Computed values

ZrHgS₂ (#166), neutral Hg vacancy defect, 28-atom cell, from the pure elements | optB88-vdW (remark: doubtful: it includes the strain energy of another functional's geometry) | defect formation enthalpy ΔHf: 0.40 eV
ordered Hf₀.₅Zr₁.₅S₃ (#12), S-site Se (site 2 of 2), 1 in 18 | DFT-r2SCAN (remark: doubtful: the cells may differ in a second way, such as a distortion that only some of them made, so their differences needn't come from the stated change) | DOS near EF (about ±0.4 eV): 0.337 states/eV per atom
MgCdZn₆S₈ (#111), Zn-site Hg (site 1 of 3), 1 in 12 | DFT-HSE06 | calculated widest DOS gap near the Fermi level EF: 2.904 eV | calculated HOMO-LUMO gap: 2.904 eV
Al (I4/mmm), (110) surface, 10.0 Å film | AM05 (remark: doubtful) | DOS near EF (about ±0.2 eV): 0.411 states/eV per atom
In₄BNP₄ (#8) | DFT-PBEsol | DOS near EF (about ±0.4 eV): 0.060 states/eV per atom
KHBr2 (P63/mmc), (11-20) surface, 7.7 Å film | MACE-MPA-0+D3(BJ) (machine-learned potential) | surface energy γ: 0.21 J/m^2
LaVNiP₂ (#119) | DFT-HSE06 | DOS near EF (about ±0.4 eV): 0.210 states/eV per atom | spin polarization near EF: 63.34 % | maximum local spin moment: 1.748 μB
(112̄0)-oriented Ti₄InGeC₂ surface (#187), 4.6 Å film | N12 (remark: doubtful: it includes the strain energy of another functional's geometry) | surface energy γ: 2.37 J/m^2
Pb₃SnSeTe₃ (#99), Te-site S (next to 6 Pb), 1 in 12 | DFT-PBEsol | calculated HOMO-LUMO gap: 0.094 eV
(112̄0)-oriented BaRh₂Zn surface (#160), 10.9 Å film | DFT-PBEsol | surface energy γ: 1.27 J/m^2
Fe₃CoPtNi₃ (#69), Ni-site Cu (site 1 of 3), 8.33% Cu | DFT-r2SCAN | DOS near EF (about ±0.4 eV): 0.664 states/eV per atom | spin polarization near EF: -60.08 % | net spin magnetisation per cell: 50.99 μB | maximum local spin moment: 3.051 μB
(0001)-oriented MgNiO₃ surface (#148), 9.0 Å film | DFT-PBEsol | surface energy γ: 0.75 J/m^2